First-principles data

formula	symmetry	theory	result
NaAgRhF6	P4_2nm	r2SCAN meta-GGA	site moments (Ag) 0.24 μB; site moments (Rh) 0.38 μB
SrCa2Pd7B2	R-3m	r2SCAN meta-GGA	colour CIELAB (L*) 80; colour CIELAB (a*) -3; colour CIELAB (b*) 6; colour CIELAB (C*) 7